Simulation summary

Crystal, Functional, Remark, Energy of the substitutional Mg above the most stable state of Mg there [eV], Energy of the pair of substitutional Mg and a vacancy on Rh sites above the most stable state of Mg there [eV], Energy of the Mg interstitial or interstitialcy above the most stable state of Mg there [eV]
Mg grain-boundary diffusion in fcc Rh along the Σ5 (310)[001] symmetric tilt boundary, RPBE, the same calculation in r2SCAN missed its lab check, 0.00, 1.09, 0.87